RPBE on rescaled rev-vdW-DF2 geometries predicts that subsurface interstitial O under the N-terminated ε-TaN(10-11) surface (the most weakly bound atom of an adsorbed layer of 9.5 O atoms/nm² (8 per cell), with the others left on the surface, most stable site 2.15 to 4.3 Å deep) (remark: the same calculation in rev-vdW-DF2 missed its lab check on pure metals; the layer reconstructs the surface, and other reconstructions may be lower; a whole plane shifted sideways, so it may depend on the slab's size; metastable, as a structure with a displaced host atom lies lower; reference state: metastable, as a structure with a displaced host atom lies lower) has a ΔE relative to on-surface O of 1.94 eV.
RPBE on rescaled rev-vdW-DF2 geometries predicts that interstitial O in the subsurface of Sc-terminated ScSi(010) (axes c < a < b, the most weakly bound atom of an adsorbed layer of 5.2 O atoms/nm² (3 per cell), with the others left on the surface, most stable site up to 2.15 Å deep) (remark: the same calculation in rev-vdW-DF2 missed its lab check on pure metals) has a ΔE relative to on-surface O of 0.58 eV.